DFT results

Task: estimate the LAK ΔSCF on r2SCAN geometries result for a Zn atom (neighbours O at 1.88, 1.99 and 2.03 Å; H at 1.63 Å; nearest metal Zn at 2.65 Å; 1.63 Å from the defect) at an O vacancy holding one H (charge +1; as H on metal; the missing O was bonded to 4 Zn; nearest metals Zn at 1.7 Å, Zn at 2.1 Å, Zn at 2.7 Å, Zn at 2.7 Å and Ga at 3.2 Å) in amorphous Ga-Zn oxide (Ga:Zn = 1:5) (remark: not checked against measurements; a learned potential made the glass; without the cell's charged background, about 0.2 eV higher per unit of positive charge).
Answer: Zn 2p BE shift vs. mean Zn BE of the defect-free film 0.10 eV

Task: estimate the r2SCAN+rVV10 result for AlMe2Cl adsorbed on bare Ru(10-10) (coverage 1.09 per nm², reacted: split into AlCH3 (on Ru), CH3 (on Ru) and Cl (on Ru), 1 Al-C and 1 Al-Cl bonds opened) (remark: this method missed its lab check; counts from the monomer, though the vapour can be largely dimers; other products may be lower).
Answer: reactive adsorption energy from the gas (negative if exothermic) -3.81 eV

Task: estimate the DFT-HSE06 result for P42/nmc tetragonal ZrO2, Mg on 9.38% of cation sites, compensating O vacancies on 4.69% of O sites (fully relaxed, single Zr29Mg3O61 SQS) (remark: not checked against measurements; the tetragonal cell is distorted, and is tetragonal only on average).
Answer: min(a_pc, b_pc, c_pc) 5.072 Å, intermediate pseudocubic lattice parameter 5.083 Å and longest pseudocubic axis 5.131 Å

Q: What does rev-vdW-DF2//r2SCAN+rVV10 give for the reaction Ga (adatom) + Ge (top layer) → Ga (top layer) + Ge (adatom) (an adatom's exchange into the top layer) on clean Ge(001)-(2×1) (cell cross-section 2.56 nm² parallel to the surface) (remark: not checked against measurements)?
A: The reaction energy (ΔE_rxn) is 0.37 eV.

Q: What does DFT-r2SCAN give for decohesion between adjacent (001) planes in hafnium(IV) oxide in P2_1/c, monoclinic (monoclinic baddeleyite phase, a < b < c, β = 100°, cleaved between atomic layers 0.21 Å apart, both surfaces O-terminated)?
A: The surface broken bond density D_b is 34.0 per nm² and the P-wave modulus perpendicular to the plane is 283 GPa.

Q: What does HSE06 on r2SCAN geometries give for a Zn atom (bonded to 5 O; to 4 O without the defect; 3.09 Å from the defect) at an O vacancy (charge 0; the missing O was bonded to 2 In, 1 Ga and 1 Zn; nearest metals Zn at 1.5 Å, In at 1.9 Å, Ga at 2.5 Å, In at 2.6 Å and Zn at 3.1 Å) in amorphous oxide with a metal composition of In:Ga:Zn = 2:1:2 (remark: such values missed their lab check; a learned potential made the glass)?
A: The ⁶⁷Zn NMR quadrupolar coupling parameter C_Q is 17.5 MHz.

Q: What does r2SCAN-D4/SMD//B3LYP-D4 give for the aqueous cleavage of the Si-H bond of Si-H at a corner of a ten-atom cage cut from silicon and capped with H, as on a (111) face (a cluster model of silicon) by water (in neat water with 3 additional explicit waters, associative route) (remark: this method missed its lab check)?
A: The Gibbs free energy barrier at 25 °C (largest rise from the reactants or any preceding minimum) is 125.1 kJ/mol and the log10 of the pseudo-first-order Eyring rate constant per bond in s⁻¹ at 25 °C in pure water is -9.1.

Q: What does rev-vdW-DF2 give for the reaction AlH3Br* + WBr4* → WHBr4* + AlH2Br* on W(110) (remark: this method missed its lab check; the path may rise further; only an estimate, as no saddle converged; a reactant or product has no intact minimum)?
A: The activation barrier with respect to the separately adsorbed reactants is 0.65 eV.